{"compound": "Sr2CaF6", "space_group": "Immm", "method": "r2SCAN", "conduction-band effective mass [m_0]": 0.54}
{"compound": "ordered In0.8Ga0.2P", "space_group": "I-4", "method": "r2SCAN+D3(BJ)-ATM", "conduction-band effective mass [m_0]": 0.09}
{"compound": "RbMg4Sb3", "space_group": "P4/mmm", "method": "optB86b-vdW", "conduction-band effective mass [m_0]": 0.37}
{"compound": "Ba2Sr2AsSe2I", "space_group": "P2/m", "method": "TASK", "conduction-band effective mass [m_0]": 0.44}